Compound  Symmetry  Method  Remark  Result
rhombohedral Bi2Te3(0001)/tetragonal SrWO4(001) stack  -  r2SCAN+rVV10  -  work of separation W_sep 0.265 J/m^2; shortest interfacial contact distance 3.17 Å; potential step due to the interface dipole -0.181 eV
amorphous Si0.8Zn0.2O1.8 on a GaN substrate  -  r2SCAN with hybrid band edges  a learned potential made the glass; this method failed a lab check: barrier for electrons  CBM of Si0.8Zn0.2O1.8 relative to GaN 2.66 eV
ZrSi2-type HfGe2(001)/hexagonal BaAgP(10-12) stack  -  r2SCAN+rVV10  this method failed a lab check: work of separation  work of separation W_sep 1.21 J/m^2
interface of BaSnO3 with SrSn0.5Zr0.5O3, (001) orientation, at the in-plane lattice constant of BaSnO3  -  a dielectric-dependent hybrid + spin-orbit coupling  this method failed a lab check: barrier for electrons  CBM of SrSn0.5Zr0.5O3 relative to BaSnO3 3.36 eV
monolayer CdI2 stacked on monolayer HfS2  -  r2SCAN+rVV10 with HSE06 band edges  this method failed a lab check: barrier for holes  VBM of HfS2 relative to CdI2 -0.210 eV
interface of Ge with Ge0.9375Si0.0625, (001) orientation, at the in-plane lattice constant of Si0.125Ge0.875  -  HSE06 + spin-orbit coupling  -  CBM of Ge0.9375Si0.0625 relative to Ge 0.00890 eV; VBM of Ge relative to Ge0.9375Si0.0625 0.0669 eV; calculated bandgap of Ge 0.707 eV; calculated bandgap of Ge0.9375Si0.0625 0.783 eV
interface of InP with Hg0.25Cd0.75S0.4375Se0.5625, (110) orientation, at the in-plane lattice constant of Hg0.25Cd0.75S0.4375Se0.5625  -  HSE06 + spin-orbit coupling  -  VBM of InP relative to Hg0.25Cd0.75S0.4375Se0.5625 0.474 eV; calculated bandgap of InP 1.04 eV; calculated bandgap of Hg0.25Cd0.75S0.4375Se0.5625 1.17 eV
orthorhombic KGdThTe6  Imm2  r2SCAN  -  largest atom-resolved magnetic moment 7.06 Bohr magnetons; saturation magnetic polarisation Js 0.00 T; magnetic energy difference ΔE = E_other − EFM (lowest-energy other order) -1 meV per magnetic atom
tetragonal MnGa(001) contact to perovskite CaSnO3(010)  -  r2SCAN+rVV10 with HSE06 band edges  this method failed a lab check: a barrier's change between two metals on one substrate  n-type SBH 1.10 eV; p-type SBH 3.11 eV
tetragonal ordered Mg0.2Zn0.8Se(120) surface  I-4  r2SCAN  -  ionization potential (IP) 6.1 eV
tetragonal W5Si3(110) contact to mullite-type Bi2Al4O9(010)  -  r2SCAN+rVV10 with HSE06 band edges  this method failed a lab check: a barrier's change between two metals on one substrate  n-type SBH 1.55 eV; p-type SBH 2.31 eV
hexagonal WN(0001)/orthorhombic ScAlN2(100) [wurtzite (11-20)] stack  -  r2SCAN+rVV10  this method failed a lab check: work of separation  work of separation W_sep 3.91 J/m^2